Simulation summary

crystal; system; method; ⟨dNN⟩ [Å]; z_max − z_min of the slab's atomic positions [Å]; shortest interatomic distance d_min [Å]
cassiterite (O2Sn); (110) surface, thickness t = 13.5 Å; PBEsol; 2.033; 12.97; 1.992